Computed values

| crystal | symmetry | method | me* [m0] |
|---|---|---|---|
| CaSn₂Se₃ | Immm | r2SCAN+D3(BJ) | 0.18 |
| LiRbHgTe | F4̄3m | WC | 0.34 |